ZrZnAl (space group P-6m2, hexagonal) was studied in r²SCAN, where its color coordinate L* equals 74, its CIE a* equals 1, its b* value equals 6 and its CIELAB chroma C* equals 6. Ba₂Ag₃Zn₄In (space group P-4m2, tetragonal) was studied in r²SCAN, where its color coordinate L* equals 86, its CIE a* equals 0.00, its b* value equals 4 and its CIELAB chroma C* equals 4. Within r²SCAN, ordered SrAu₂In₀.₅Ga₁.₅ (space group P-4m2, tetragonal) is found to have a color coordinate L* of 87, a CIE a* of -2, a b* value of 4 and a CIELAB chroma C* of 4. Within r²SCAN, Zr3Ru4Sb (space group R-3m) is found to have a color coordinate L* of 77, a CIE a* of -1, a b* value of -2 and a CIELAB chroma C* of 2. Within r²SCAN, Sr2Rh2Ge (space group Fdd2) is found to have a color coordinate L* of 73, a CIE a* of 1, a b* value of 1 and a CIELAB chroma C* of 2. Within r²SCAN, YPt₃Ga₂ (space group P6₃/mmc, hexagonal) is found to have a color coordinate L* of 70, a CIE a* of 7, a b* value of 4 and a CIELAB chroma C* of 8. Sc₄Zn₃Al (space group R-3m, rhombohedral) was studied in r²SCAN, where its color coordinate L* equals 77, its CIE a* equals 1, its b* value equals 4 and its CIELAB chroma C* equals 4. Nb₂RhIr₅ (space group Pbam, orthorhombic) was studied in r²SCAN, where its color coordinate L* equals 83, its CIE a* equals 2, its b* value equals -3 and its CIELAB chroma C* equals 3.